First-principles data

Crystal, Symmetry, Case, Method, Remark, Result
A-type lanthanum oxide, -, "fluorine atom occupying an oxygen lattice site paired with a hafnium atom occupying a lanthanum lattice site (F(O)–Hf(La)), charge -1, spin 1/2, on the O site with 6 La at a mean 2.73 Å, about C1 symmetry, nucleus: La with 7 O at 2.30 to 2.90 Å, 3.7 Å from the atom with the most spin", HSE06, the cell is far too small for this state, spin-up minus spin-down electron count in the atom's Voronoi cell 0.093 electrons; l = 0 projected spin population in the atom's PAW sphere 0.001 electrons; l = 1 component of the spin population in the atom's PAW sphere 0.004 electrons; atomic d spin population ρ_d (PAW sphere) 0.037 electrons; f-orbital spin population in the atom's PAW sphere 0.008 electrons
3C-silicon carbide, F-43m, "silver atom occupying a silicon lattice site (Ag(Si)), 3C polytype, charge -1, spin 1, about C3v symmetry, nucleus: C with 3 Si at 1.81 Å and 1 Ag at 2.12 Å, 3.52 Å from the atom with the most spin", r2SCAN on HSE06 geometries, -, spin-up minus spin-down electron count in the atom's Voronoi cell 0.029 electrons
monoclinic hafnium oxide, -, "aluminum atom occupying a hafnium lattice site paired with a tungsten atom occupying a hafnium lattice site (Al(Hf)–W(Hf)), charge 0, spin 1/2, about C1 symmetry, nucleus: Hf with 7 O at 2.03 to 2.31 Å, 3.49 Å from the atom with the most spin", HSE06, -, spin-up minus spin-down electron count in the atom's Voronoi cell 0.003 electrons; atomic d spin population ρ_d (PAW sphere) 0.002 electrons
bixbyite yttrium oxide, -, "fluorine atom occupying an oxygen lattice site paired with a nitrogen atom occupying an oxygen lattice site (F(O)–N(O)), charge -1, spin 1/2, about C1 symmetry, nucleus: Y with 6 O at 2.24 to 2.38 Å, 3.82 Å from the atom with the most spin", r2SCAN on HSE06 geometries, this charge is never the stable one, spin-up minus spin-down electron count in the atom's Voronoi cell 0.138 electrons